Simulation summary

| crystal | case | method | remark | result |
|---|---|---|---|---|
| Al-substituted rutile TiO$_{2}$ with interstitial hydrogen (8-f.u. supercell, 1 Al_Ti, 1 H_i) | single-domain (101) thin film coherent with SnO$_{2}$, at 0 K and constant strain, energetically preferred among sampled configurations, P1 structure, axes of the rutile parent cell | PBEsol | the same calculation in r2SCAN+rVV10 missed its lab check; for one orientation of the dopants; the cell is polar, so this may be a frozen ferroelectric's response; undoped rutile TiO2 comes out much too soft | smallest principal value of the zero-frequency dielectric tensor 29.7; second-largest eigenvalue of the total (electronic + ionic) dielectric tensor 76.1; highest principal value of the static permittivity tensor 164 |
| an adlayer of HCOO on Mo(321) | 1.11 nm² cell | rev-vdW-DF2 | - | adsorbate formation energy, averaged over all adsorbates at 0.9/nm², with respect to H$_{2}$O(g), CH$_{4}$(g) and H$_{2}$(g) -0.43 eV; adsorbate formation energy, averaged over all adsorbates at 2.7/nm², with respect to H$_{2}$O(g), CH$_{4}$(g) and H$_{2}$(g) -0.47 eV; adsorbate formation energy, averaged over all adsorbates at 3.6/nm², with respect to H$_{2}$O(g), CH$_{4}$(g) and H$_{2}$(g) -0.37 eV; adsorbate formation energy, averaged over all adsorbates at 5.4/nm², with respect to H$_{2}$O(g), CH$_{4}$(g) and H$_{2}$(g) -0.20 eV; adsorbate formation energy, averaged over all adsorbates at 8.1/nm², with respect to H$_{2}$O(g), CH$_{4}$(g) and H$_{2}$(g) 0.17 eV; adsorbate formation energy, averaged over all adsorbates at 9.0/nm², with respect to H$_{2}$O(g), CH$_{4}$(g) and H$_{2}$(g) 0.36 eV |
| MoF6 adsorbed on fluorinated monoclinic HfO2(001), with 7.6 bridging F per nm² | coverage 0.95 per nm², intact | r2SCAN+rVV10 | partly dissociated, with a bond stretched by over 18%; one of several forms of this termination; the surface is metastable, as it has a lower form; at best metastable, as a reacted form is lower in r2SCAN+rVV10 | surface deformation energy 1.94 eV; E(adsorbate in adsorbed geometry) − E(relaxed free adsorbate) 3.43 eV; interaction term of the adsorption energy, with adsorbate and surface in their deformed geometries -7.02 eV; E$_{ads}$,nl (nonlocal dispersion part of the adsorption energy) -0.53 eV |
| bare TiSi$_{2}$ (C54) (001) | reaction Ru(dmbd)(CO)3 → Ru(dmbd)(CO)2* + CO* (Ru(dmbd)(CO)3 = tricarbonyl(2,3-dimethylbutadiene)ruthenium), surface cell area 1.57 nm², p = 10 Pa | transition-state theory on rev-vdW-DF2//r2SCAN+rVV10 | this method missed its lab check on sticking probabilities; other bonds change too; the slab has a lower form | Arrhenius parameter E$_{a}$ for the rate constant from the adsorbed state at 250 °C 0.46 eV; log10 of the first-order rate constant for reaction of the adsorbed species, in s⁻¹, at 250 °C 8.0; log k$_{b}$ (base 10, backward reaction, s⁻¹) at 250 °C 8.2; log10(forward TOF / s⁻¹) at 250 °C, without the back reaction 4.1 |
| CaTiO$_{3}$ with the perovskite structure | (110) film clamped to the lattice of SrRuO3, space group Pna21, pseudocubic axes a ≤ b | PBEsol on r2SCAN+rVV10 geometries | this method missed its lab check | high-frequency dielectric constant along a 6.16; high-frequency dielectric constant along b 6.16; ε$_{∞}$ (E ∥ c) 5.71 |
| gas-phase dissociative ionization e⁻ + Rh(OMe)3 → Rh(OMe)2 + OCH3⁺ (rearranged) + 2 e⁻ | - | CCSD(T)//ωB97X-D3(BJ) | not checked against measurements | thermochemical onset at 0 K 9.52 eV |
| a-SiC:H with 42 at.% H (modeled as Si$_{40}$C$_{44}$H$_{60}$) | reaction Si-H + NH3 → Si-NH2 + H2 of one molecule with one Si-H bond, one site selected for low TS energy, d(Si–H) = 1.49 Å, attacked Si with 1 H and 3 C neighbors, leaving H with 1 Si | PBE0-D3(BJ) on r2SCAN+rVV10 geometries | barely checked against measurements; the glass is a bond-switching model; probably about 0.2 eV too low, to judge by coupled cluster on molecules; the highest of 2 saddles | transition-state energy relative to the gas-phase molecule and pristine glass 1.03 eV; barrier to reaction from the molecule's energetically most favourable state beside the bond 1.40 eV |
| WF$_{3}$* → WF$_{2}$* + F* on the Si-terminated tetragonal WSi$_{2}$(112) surface | - | harmonic transition-state theory on optB88-vdW//rev-vdW-DF2 | the same calculation in rev-vdW-DF2 missed its lab check on barriers; further bonds break past the saddle | log10 k$_{f}$(200 °C) in s⁻¹ 12.6; log10 k$_{f}$(300 °C) in s⁻¹ 12.6; log10 k$_{f}$(400 °C) in s⁻¹ 12.7; log10 of the reverse rate constant in s⁻¹ at 300 °C, per site at unit coverages 0.0 |